We ran r²SCAN+D3(BJ) on HfSi2C3 in Imm2 and found that its heat of formation is -0.2 eV atom⁻¹. When a neutral vacant oxygen site (Va_{O}) (next to 1 V) in Y2VAsO8 in No. 119 (relative to the pure elements, supercell of 36 atoms) is calculated with r2SCAN meta-GGA, the defect formation energy is 5.8 eV. We ran DFT (PBEsol) on Fe4ZnGa (110) in No. 12 (10.5 Å thick film) and found that its net magnetic moment μ is 1.6 Bohr magnetons per atom. We ran HSE03 on SrRuCoO6 in P312 and found that its calculated largest energy gap near the Fermi level is 0.676 eV, its calculated energy separation between the highest filled and lowest empty states is 0.676 eV and its largest single-site spin moment (m_max) is 0.809 Bohr magnetons. When HfNiGe (11-20) in No. 186 (8.1 Å thick film) is calculated with TM, the WF is 4.3 eV. When MnCuGa (11-20) in No. 187 (6.1 Å thick film) is calculated with PBEsol+SOC, the WF is 4.6 eV. When WInO4 in No. 12 is calculated with HSE06 hybrid DFT, the average distance between In and its 6 nearest neighbours is 2.143 Å. We ran TM on a neutral Mg vacancy in MgLa2YO in P4/mmm (40-atom cell, from the pure elements) (remark: doubtful: it includes the strain energy of another functional's geometry) and found that its defect formation energy is 2.1 eV. When the (10-10) surface of SrIrRh2Ga4 in R-3m (4.8 Å film) is calculated with HSE06 hybrid DFT (remark: doubtful: it includes the strain energy of another functional's geometry), the surface energy is 1.4 J m⁻². When a neutral Cl vacancy in RbScGeCl6 in P312 (27-atom cell) is calculated with WC, the net μ_spin per cell is 1 Bohr magnetons and the largest single-site spin moment (m_max) is 0.204 Bohr magnetons. We ran rVV10 on an iodine-on-tellurium substitution (I_{Te}) (site 1 of 4) in TiMo3Te8 in No. 8 (1 out of 16) and found that its ΔE_sub is -0.8 eV. We ran MACE-MPA-0 (machine-learned potential) on MnRuP4 in No. 10 and found that its heat of formation is -0.5 eV atom⁻¹. We ran MGGAC on PdCrO4 (110) in No. 109 (4.5 Å thick film) and found that its ionization potential is 7.3 eV. We ran r2SCAN meta-GGA on a neutral vacant molybdenum site (Va_{Mo}) (site 2 of 2) in Nb2Mo3N5 in No. 187 (relative to the pure elements, supercell of 40 atoms) and found that its defect formation energy is 0.6 eV. When a neutral ruthenium-on-aluminum antisite defect (Ru_{Al}) in ZrRuAl in No. 63 (relative to the pure elements, supercell of 36 atoms) is calculated with r2SCAN meta-GGA, the defect formation energy is 1.7 eV. When a (100) film of TiPt8 (about 8 Å thick, with Ni for the outermost Pt) is calculated with HSE06 hybrid DFT, the N(E) within ~0.2 eV of E_F is 0.418 states/eV per atom, the spin polarization around the Fermi energy is -9.13 % and the largest single-site spin moment (m_max) is 1.293 Bohr magnetons.